Computed values

Calculations on SrPbTi2S6 (space group P4/mmm, No. 123) with DFT (PBEsol) yield a length of lattice vector a of 4.708 Å, a unit-cell edge length c of 9.429 Å, a volumetric mass density of 4.632 g/cm^3, a mean nearest-neighbour (NN) spacing of 2.548 Å, a shortest Pb nearest-neighbour distance of 3.318 Å and a maximum first-shell bond length around lead of 3.329 Å.

Calculations on Hf3Zr2TiN6 (space group C2/m, No. 12) (uniaxial [001] strain of +1.2%) with DFT (r2SCAN) yield a length of lattice vector a of 10.03 Å, a b of 4.490 Å, a unit-cell edge length c of 6.471 Å, a volumetric mass density of 10.22 g/cm^3, a mean nearest-neighbour (NN) spacing of 2.220 Å and a shortest Hf nearest-neighbour distance of 2.195 Å.

Experimentally, PdTe2 (P-3m1) has a = 4.04 Å (CdI2 type) and a density of 8.3 g/cm³ (Cd(OH)2 (C6) type, single crystal, X-ray density). Calculations on PdTe2 (space group P-3m1, No. 164) with DFT (r2SCAN) yield a length of lattice vector a of 4.066 Å, a unit-cell edge length c of 5.252 Å, a volumetric mass density of 7.987 g/cm^3, a mean nearest-neighbour (NN) spacing of 2.720 Å, a shortest Te nearest-neighbour distance of 2.720 Å and a maximum first-shell bond length around tellurium of 2.720 Å.

Calculations on Ga3NPAs (space group P3m1, No. 156) with DFT (PBEsol) yield a length of lattice vector a of 3.687 Å, a unit-cell edge length c of 9.121 Å, a volumetric mass density of 5.088 g/cm^3 and a mean nearest-neighbour (NN) spacing of 2.170 Å.